Simulation summary

1. zirconium molybdate (ZrMo2O8) [P-3m1, #164], ε_biax = +0.75% in the (0001) plane: PBE+D3(BJ) lowest q = 0 optical phonon frequency ν_opt (minus sign if imaginary) 41.01 cm-1, mean clamped-ion dielectric constant 4.067, long-wavelength index of refraction (isotropic average) 2.017, ne − no -0.199
2. 2H-gold: optB88-vdW lowest q = 0 optical phonon frequency ν_opt (minus sign if imaginary) 40.36 cm-1
3. SnSi3 [P3m1]: PET-MAD-S 1.6 (machine-learned potential) lowest q = 0 optical phonon frequency ν_opt (minus sign if imaginary) 81.30 cm-1
4. spinel cadmium chromium sulfide, ε_biax = -0.5% in the (001) plane: DFT-r2SCAN lowest q = 0 optical phonon frequency ν_opt (minus sign if imaginary) 96.00 cm-1
5. K4BiAsO5 [Amm2, #38]: PBEsol+D3 lowest q = 0 optical phonon frequency ν_opt (minus sign if imaginary) -61.67 cm-1
6. MnFe2Ni3 [P4/mmm]: MEAM (force field) lowest q = 0 optical phonon frequency ν_opt (minus sign if imaginary) 81.54 cm-1
7. VNbO4 [Pmma, #51]: DFT-PBE lowest q = 0 optical phonon frequency ν_opt (minus sign if imaginary) 21.31 cm-1
8. C [Fd-3m], +3% biaxial strain in the (001) plane, other dimensions held: AIREBO (force field) lowest q = 0 optical phonon frequency ν_opt (minus sign if imaginary) 1453 cm-1
9. Ba2TiSnO6 [Fm-3m, #225], at a pressure of 8 GPa: DFT-PBEsol lowest q = 0 optical phonon frequency ν_opt (minus sign if imaginary) 133.8 cm-1
10. CoCuAl5 [Cm]: SevenNet-l3i5 (machine-learned potential) lowest q = 0 optical phonon frequency ν_opt (minus sign if imaginary) 113.5 cm-1
11. Sn4CdS5 [I-4m2, #119]: vdW-DF-C09 (remark: doubtful: it relaxed to a cell whose proportions differ from the given one's by over 8%) lowest q = 0 optical phonon frequency ν_opt (minus sign if imaginary) -71.39 cm-1
12. TaMo [Pm-3m, #221], shear strain of +5.4% between the [001] and [110] directions: EAM (force field) lowest q = 0 optical phonon frequency ν_opt (minus sign if imaginary) 157.0 cm-1
13. tantalum phosphide (TaP) [P63/mmc, #194], at a pressure of 7.5 GPa: DFT-PBE lowest q = 0 optical phonon frequency ν_opt (minus sign if imaginary) 150.9 cm-1
14. BiSbSe2Te, 2D slab, -2% equibiaxial in-plane strain: DFT-PBEsol lowest q = 0 optical phonon frequency ν_opt (minus sign if imaginary) 47.82 cm-1
15. SrGdCuO4 [I4mm, #107]: MACE-MPA-0 (machine-learned potential) lowest q = 0 optical phonon frequency ν_opt (minus sign if imaginary) 30.59 cm-1
16. Au2Pb [Fd-3m]: DFT-r2SCAN lowest q = 0 optical phonon frequency ν_opt (minus sign if imaginary) -25.01 cm-1
17. ordered Cd0.5Zn0.5F2 [Cmmm, #65], at a pressure of 12 GPa: DFT-PBEsol lowest q = 0 optical phonon frequency ν_opt (minus sign if imaginary) -105.1 cm-1
18. tetragonal tungsten disilicide, ε_biax = -2.4% in the (001) plane: MACE-MPA-0 (machine-learned potential) lowest q = 0 optical phonon frequency ν_opt (minus sign if imaginary) 270.2 cm-1
19. NbSiC2 [P3m1, #156]: PET-OMAD-S (machine-learned potential) lowest q = 0 optical phonon frequency ν_opt (minus sign if imaginary) 75.22 cm-1
20. ordered Sn0.5Si0.5O2 [Cmmm, #65], ε_biax = +1.6% in the (100) plane: DFT (LDA) lowest q = 0 optical phonon frequency ν_opt (minus sign if imaginary) 143.9 cm-1, mean clamped-ion dielectric constant 4.132
21. B2 PdLi, ε_biax = +2% in the (001) plane: DFT (LDA) lowest q = 0 optical phonon frequency ν_opt (minus sign if imaginary) 386.1 cm-1
22. Ba2ZrTiO6 [P4mm], +2% uniaxial strain along [100]: DFT (LDA) lowest q = 0 optical phonon frequency ν_opt (minus sign if imaginary) 87.76 cm-1
23. In2GaN2As [Imm2, #44]: PBE+D3(BJ) lowest q = 0 optical phonon frequency ν_opt (minus sign if imaginary) 78.14 cm-1
24. Cd6S3SeTe2 [P3m1, #156]: PET-OMAD-S (machine-learned potential) lowest q = 0 optical phonon frequency ν_opt (minus sign if imaginary) 20.97 cm-1